* Σ89 (850)[001] symmetric tilt grain boundary in fcc Al: r2SCAN meta-GGA (remark: this method missed its lab check) grain boundary energy (γgb) 0.631 J/m², excess volume per area, ΔV/A 0.43 Å
* Σ35 (513)[11-2] symmetric tilt grain boundary in fcc Rh: r2SCAN meta-GGA (remark: this method missed its lab check) grain boundary energy (γgb) 1.358 J/m², excess volume per area, ΔV/A 0.31 Å
* asymmetric 43.1° grain boundary (3 -15 5)/(13 -9 3) (Σ37) in CsCl-type RuAl: GGA-PBEsol (remark: not checked against measurements) grain boundary energy (γgb) 1.73 J/m²
* C11b MoSi₂ (104)[010] symmetric tilt grain boundary: GGA-PBEsol (remark: not checked against measurements) GBE (grain boundary energy) 1.778 J/m²
* (325̄1) twin boundary in MoP of WC structure type: RPBE (remark: not checked against measurements) GBE (grain boundary energy) 1.692 J/m²
* the Σ21 (4-21)[11-2] symmetric tilt grain boundary in fluorite CoSi2: GGA-PBEsol (remark: not checked against measurements; may include another fault beside the boundary; a lower structure may exist; may depend on the cell's size) GBE (grain boundary energy) 1.202 J/m²
* Σ = 3 asymmetrical [11̄0] tilt boundary (778̄)/(1̄1̄4) in b.c.c. tungsten: RPBE (remark: the same calculation in r2SCAN missed its lab check) GBE (grain boundary energy) 1.126 J/m²
* (325̄1) twin in hcp Hf: r2SCAN meta-GGA (remark: this method missed its lab check) GBE (grain boundary energy) 0.894 J/m², GB excess volume per unit area 0.13 Å
* (111)[1-10] symmetric tilt grain boundary in θ-CuAl2: GGA-PBEsol (remark: not checked against measurements; a lower structure may exist; sensitive to the k-points) GBE (grain boundary energy) 0.479 J/m²
* asymmetric 35.4° grain boundary (1 -4 1)/(-11 -4 5) (Σ27) in fcc Ir: GGA-PBEsol (remark: not checked against measurements) grain boundary energy (γgb) 2.14 J/m²
* (212) boundary between twin-related β-Sn grains: RPBE (remark: the same calculation in r2SCAN missed its lab check; may depend on the cell's size; the boundary is a wide layer) GBE (grain boundary energy) 0.187 J/m²
* the Σ5 (110)/(7-10)[001] asymmetric tilt grain boundary in diamond-cubic Si: r2SCAN meta-GGA (remark: not checked against measurements) GBE (grain boundary energy) 0.449 J/m², GB excess volume per unit area 0.08 Å
* the Σ29 (520)[001] symmetric tilt grain boundary in bcc Ta: r2SCAN meta-GGA (remark: this method missed its lab check) grain boundary energy (γgb) 1.644 J/m², excess volume per area, ΔV/A 0.24 Å
* (116)/[11̄0] STGB in C11b WSi₂: r2SCAN meta-GGA (remark: not checked against measurements) grain boundary energy (γgb) 1.271 J/m², excess volume per area, ΔV/A 0.16 Å
* Σ61 (954)[-111] symmetric tilt grain boundary in fcc Cu: GGA-PBEsol (remark: the same calculation in r2SCAN missed its lab check; a lower structure may exist) GBE (grain boundary energy) 0.919 J/m²
* (325̄2) twin boundary in hexagonal close-packed ruthenium: r2SCAN meta-GGA (remark: this method missed its lab check) grain boundary energy (γgb) 2.035 J/m², excess volume per area, ΔV/A 0.29 Å
* m-HfO₂ (120) twin boundary: r2SCAN meta-GGA (remark: not checked against measurements; a lower structure may exist) GBE (grain boundary energy) 1.531 J/m², GB excess volume per unit area 0.02 Å
* Σ67 (972)[-111] symmetric tilt grain boundary in bcc Mo: GGA-PBEsol (remark: the same calculation in r2SCAN missed its lab check) GBE (grain boundary energy) 1.994 J/m²
* (21-33) twin boundary in WC-type WC: r2SCAN meta-GGA (remark: not checked against measurements) grain boundary energy (γgb) 3.857 J/m², excess volume per area, ΔV/A 0.26 Å
* Σ9 (221)[1-10] symmetric tilt grain boundary in L12 Al3Sc: r2SCAN meta-GGA (remark: not checked against measurements) grain boundary energy (γgb) 0.931 J/m², excess volume per area, ΔV/A 0.35 Å
* the Σ3 (111)[1-10] symmetric tilt grain boundary in CsCl-type IrAl: RPBE (remark: not checked against measurements) GBE (grain boundary energy) 1.298 J/m²
* m-ZrO₂ (012) twin boundary: HSE06 hybrid DFT (remark: not checked against measurements; a lower structure may exist; may depend on the cell's size) GBE (grain boundary energy) 1.469 J/m²
* asymmetric 61.9° grain boundary (1 -5 5)/(-7 -1 1) (Σ17) in CsCl-type OsAl: r2SCAN meta-GGA (remark: not checked against measurements) grain boundary energy (γgb) 1.46 J/m²
* the Σ13 (320)[001] symmetric tilt grain boundary in diamond-cubic C: r2SCAN meta-GGA (remark: not checked against measurements) GBE (grain boundary energy) 3.845 J/m², GB excess volume per unit area 0.07 Å
* the Σ3 (110)/(114)[1-10] asymmetric tilt grain boundary in CsCl-type NiAl: GGA-PBEsol (remark: not checked against measurements) GBE (grain boundary energy) 0.751 J/m²
* (121) twin boundary of C54-type TiSi₂, with a the shortest axis and c the longest: GGA-PBEsol (remark: not checked against measurements) GBE (grain boundary energy) 1.298 J/m²
* the Σ3 (22-1)/(001)[1-10] asymmetric tilt grain boundary in rock-salt HfN: RPBE (remark: not checked against measurements; a lower structure may exist) GBE (grain boundary energy) 1.149 J/m²
* the Σ9 (221)[1-10] symmetric tilt grain boundary in CsCl-type RhAl: r2SCAN meta-GGA (remark: not checked against measurements) GBE (grain boundary energy) 1.574 J/m², GB excess volume per unit area 0.45 Å
* [11̄0] Σ3 asymmetric tilt GB of face-centered cubic Au, boundary plane (441)/(225): r2SCAN meta-GGA (remark: this method missed its lab check) grain boundary energy (γgb) 0.153 J/m², excess volume per area, ΔV/A 0.15 Å
* the (31-42) twin boundary in hcp Ti: r2SCAN meta-GGA (remark: this method missed its lab check; may depend on the cell's size) grain boundary energy (γgb) 0.703 J/m², excess volume per area, ΔV/A 0.12 Å
* the Σ43 (335)[1-10] symmetric tilt grain boundary in fcc Ag: RPBE (remark: the same calculation in r2SCAN missed its lab check; a lower structure may exist; may depend on the cell's size) GBE (grain boundary energy) 0.307 J/m²
* (302)[010] STGB in rutile SnO₂: HSE06 hybrid DFT (remark: not checked against measurements; a lower structure may exist) GBE (grain boundary energy) 1.886 J/m²